Computed values

Compound	Symmetry	System	Method	Remark	Directional harmonic mean hole mass ⟨1/mh*⟩⁻¹ [m_0]
Ga5AlP3As3	Pm	-	DFT-PBE	-	0.177
MgSnGe2O4	Amm2	-	DFT-r2SCAN	doubtful	1.298
Cd6SSe2Te3	Cm	-	PBE+D3(BJ)	-	0.177
GeP (germanium phosphide)	C2/m	nanosheet, layer number N = 1	PBE+D3	-	0.561
CdCl2 (cadmium(II) chloride)	R-3m	nanosheet, 2-layer-thick film	PBE+D3(BJ)	doubtful	1.162
Sn2GeSe6	C2/m	-	SCAN	-	0.423
Cu2In2STe3	C2	-	PBE+U	-	0.196
In2SiGeO7	Cm	-	PBE+D3(BJ)	doubtful	2.376
Ga3Al2PAs4	Cm	-	DFT-PBEsol	-	0.167
Cd5HgS3TeSe2	Pm	-	mBJ	-	0.440
GaAl2P2As	Imm2	-	DFT-PBEsol	-	0.266
tetradymite-type Bi2Te2Se	-	nanosheet, 3-layer-thick film	r2SCAN+D3(BJ)	-	1.155
Pb2Sb3AsO12	P312	-	DFT-PBEsol	-	0.667
ordered Sn0.5Si0.5O2	C2	-	DFT-r2SCAN	doubtful	1.874
2H-tungsten telluride	-	-	DFT (LDA)	doubtful	0.480
Sb2Se3 (antimony triselenide)	Pnma	-	PBEsol+D3	-	0.417